DFT results

HfTaNb2C4 (P4/mmm), tantalum-site zirconium, 1 in 4 | PBEsol | substitution energy -0.64 eV
wurtzite beryllia | revTPSS (remark: doubtful: it includes the strain energy of another functional's geometry) | ΔEf -2.77 eV per atom [experiment: formation enthalpy = -611 kJ/mol, or -3.17 eV/atom (298 K)]
(100)-oriented SnSiO4 surface (P-421m), 4.5 Å film | LDA | ionization potential (IP) 8.12 eV
(10-10)-oriented omega-phase titanium surface, 5.1 Å film | RPBE | calculated band-gap energy 0.00 eV [experiment: bulk Ti (P63/mmc): band gap = 0 eV (a metal, no gap)]
(11-20)-oriented HfSe surface (P-6m2), 8.7 Å film | WC | density of electronic states g(E) within roughly 0.2 eV on either side of the Fermi level 0.637 states/eV per atom
SnGeSeTe (R3m), neutral antisite tin on the germanium sublattice, 28-atom cell | HSE06@PBE (remark: doubtful: the step to a band edge, which was taken from another method's bands, may not hold here) | calculated occupied-unoccupied gap 0.067 eV
In3Al2P2As3 (Cm), indium-site germanium (next to 1 As and 3 P), 1 in 9 | PBE | calculated occupied-unoccupied gap 0.000 eV
Mg2GeSiO6 (R3) | LAK | calculated largest spacing between adjacent energy levels near the Fermi level 6.097 eV | calculated occupied-unoccupied gap 6.097 eV
CdGePAs (R3m), (11-20) surface, 8.2 Å film | PBEsol | mean nearest-neighbour distance 2.361 Å | distance between the top and bottom atomic planes of the slab 7.144 Å | minimum interatomic distance 2.215 Å
copper(I) oxide (Pn-3m), neutral missing copper atom, 24-atom cell, O-rich | PBEsol | formation energy -0.10 eV
(110)-oriented magnesium chromate surface (I41/amd), 9.4 Å film | AM05 (remark: doubtful) | ionization potential (IP) 7.37 eV
(001)-oriented cadmium(II) oxide surface (Fm-3m), 9.4 Å film | r2SCAN+rVV10 | ionization potential (IP) 5.00 eV
CoNi2 (P-3m1) | MEAM (force field) | G_VRH 92.67 GPa | E_VRH 242.3 GPa | C11 346.2 GPa | C12 140.4 GPa | C13 136.7 GPa | C33 364.7 GPa
InAl5As6 (Pmm2) | PBEsol | volume per atom 23.6 Å^3/atom
KAlF4, (100) film, about 7 Å thick (on the ordered crystal's own axes), with Br for the outermost F | PBE+D4 | calculated lowest direct band-gap energy E_dir 4.444 eV
Mg2BiSb3O12 (Cmm2) | r²SCAN | calculated band-gap energy 1.16 eV
aluminum oxide (R3m), aluminum-site silicon (6-fold site), 1 in 14 | r²SCAN | cell length a 3.010 Å | c lattice constant 17.48 Å | average distance from the impurity site to the 6 nearest atoms 1.886 Å | per-atom volume change ΔV/V0 1.302 %
beta-GaS (P63/mmc), sheet, 1 layer | PBE+D3(BJ) | electron effective mass m* 0.53 m₀
R-phase BFO | RPBE | highest spin moment of any atom 3.744 μ_B [experiment: ordered moment = 3.7 μB (perovskite, for Fe, neutron diffraction)]
(100)-oriented SrPd2P2 surface (I4/mmm), 6.3 Å film | r²SCAN (remark: doubtful) | density of electronic states g(E) within roughly 0.2 eV on either side of the Fermi level 0.444 states/eV per atom
(10-10)-oriented MgScPtSi surface (P63mc), 7.5 Å film | LDA | WF 2.94 eV
sulphur trioxide (R-3c) | r²SCAN | calculated band-gap energy 1.70 eV
K2RbCl3 (I4/mmm), (110) surface, 6.3 Å film | PBEsol | ionization potential (IP) 6.13 eV
CdZnS2 (R3m), neutral missing zinc atom, 28-atom cell | PBE | calculated largest spacing between adjacent energy levels near the Fermi level 1.622 eV | calculated occupied-unoccupied gap 0.000 eV